According to transition-state theory on rev-vdW-DF2//r2SCAN+rVV10 (no better than guessing on published processes), the initial uptake of bis(cyclopentadienyl)ruthenium with no inhibitor on pristine NiAl(110) against an amorphous SiO2 surface carrying 4.1 OH groups per nm² (precursor at 10 Pa) (remark: this method missed its lab check on sticking probabilities; first steps on ideal surfaces, not a film's selectivity; one patch of a glass that a learned potential made; the slab has a lower form; this approach missed its lab check on selectivity; uptake on NiAl(110) may be too high) has a log₁₀(r(NiAl(110))/r(SiO2)), T = 150 °C of 11.7, a log₁₀(r(NiAl(110))/r(SiO2)), T = 250 °C of 8.7 and a log₁₀(r(NiAl(110))/r(SiO2)), T = 350 °C of 6.7.